Computed values

Be2Cd3Se2Te3 (space group R3m) by DFT (PBEsol) → energy of formation -0.34 eV/atom
Ni7Ge2Si2 (space group P3m1) by vdW-DF-C09 (remark: doubtful: it includes the strain energy of another functional's geometry) → energy of formation -0.33 eV/atom